- Sc2Zn3Ge (Fmmm): DFT (r2SCAN) Sc 3d electron count per atom (filled states) 2.2, centroid of the occupied Sc 3d PDOS (EF = 0) -1.86 eV, Zn 3d electron count per atom (filled states) 9.9, centroid of the occupied Zn 3d PDOS (EF = 0) -7.63 eV, Ge 4s electron count per atom (filled states) 1.5, centroid of the occupied Ge 4s PDOS (EF = 0) -9.19 eV
- BaCrS3 (Pnma): DFT (r2SCAN) Ba 5p electron count per atom (filled states) 6.0, centroid of the occupied Ba 5p PDOS (EF = 0) -12.57 eV, Cr 3d electron count per atom (filled states) 4.8, centroid of the occupied Cr 3d PDOS (EF = 0) -2.48 eV, S 3p electron count per atom (filled states) 4.8, centroid of the occupied S 3p PDOS (EF = 0) -2.56 eV
- Ag4InGa4 (P42/nmc): DFT (r2SCAN) Ag 4d electron count per atom (filled states) 9.7, centroid of the occupied Ag 4d PDOS (EF = 0) -5.36 eV, In 5s electron count per atom (filled states) 1.5, centroid of the occupied In 5s PDOS (EF = 0) -4.52 eV, In 5p electron count per atom (filled states) 1.7, centroid of the occupied In 5p PDOS (EF = 0) -3.49 eV
- RbTl(SO4)2 (R32): DFT (r2SCAN) S 3p electron count per atom (filled states) 1.2, centroid of the occupied S 3p PDOS (E_VBM = 0) -5.91 eV, O 2p electron count per atom (filled states) 4.9, centroid of the occupied O 2p PDOS (E_VBM = 0) -2.78 eV
- Zr3Pd4Bi4 (Pm): DFT (r2SCAN) Zr 4d electron count per atom (filled states) 3.0, centroid of the occupied Zr 4d PDOS (EF = 0) -2.34 eV, Pd 4d electron count per atom (filled states) 9.3, centroid of the occupied Pd 4d PDOS (EF = 0) -3.45 eV, Bi 6s electron count per atom (filled states) 1.7, centroid of the occupied Bi 6s PDOS (EF = 0) -11.42 eV
- Ba8Sb5Cl (I-4): r2SCAN+rVV10 Ba 5p electron count per atom (filled states) 6.0, centroid of the occupied Ba 5p PDOS (E_VBM = 0) -13.54 eV, Sb 5s electron count per atom (filled states) 1.8, centroid of the occupied Sb 5s PDOS (E_VBM = 0) -7.73 eV, Sb 5p electron count per atom (filled states) 5.0, centroid of the occupied Sb 5p PDOS (E_VBM = 0) -0.95 eV
- Rb3Na2GaF9 (P-3m1): DFT (r2SCAN) Rb 4p electron count per atom (filled states) 6.0, centroid of the occupied Rb 4p PDOS (EF = 0) -6.78 eV, Ga 4s electron count per atom (filled states) 0.4, centroid of the occupied Ga 4s PDOS (EF = 0) -4.59 eV, Ga 4p electron count per atom (filled states) 0.6, centroid of the occupied Ga 4p PDOS (EF = 0) -2.71 eV
- CaAg2F8 (C2/c): DFT (r2SCAN) Ag 4d electron count per atom (filled states) 8.9, centroid of the occupied Ag 4d PDOS (E_VBM = 0) -2.96 eV, F 2p electron count per atom (filled states) 5.6, centroid of the occupied F 2p PDOS (E_VBM = 0) -2.11 eV
- Ta6S (P-1): DFT (r2SCAN) Ta 5d electron count per atom (filled states) 4.0, centroid of the occupied Ta 5d PDOS (EF = 0) -2.18 eV, S 3p electron count per atom (filled states) 4.3, centroid of the occupied S 3p PDOS (EF = 0) -6.95 eV
- Ce2In (P63/mmc): DFT (r2SCAN) In 5p electron count per atom (filled states) 2.1, centroid of the occupied In 5p PDOS (EF = 0) -1.16 eV
- LaYS2 (R-3m): DFT (r2SCAN) La 5d electron count per atom (filled states) 2.2, La 4f electron count per atom (filled states) 0.2, centroid of the occupied La 4f PDOS (EF = 0) -2.39 eV, Y 4d electron count per atom (filled states) 2.0, S 3p electron count per atom (filled states) 4.6, centroid of the occupied S 3p PDOS (EF = 0) -5.06 eV
- AgAu5Al4 (Immm): DFT (r2SCAN) Ag 4d electron count per atom (filled states) 9.9, centroid of the occupied Ag 4d PDOS (EF = 0) -4.78 eV, Au 5d electron count per atom (filled states) 9.6, centroid of the occupied Au 5d PDOS (EF = 0) -5.31 eV, Al 3p electron count per atom (filled states) 2.3, centroid of the occupied Al 3p PDOS (EF = 0) -4.06 eV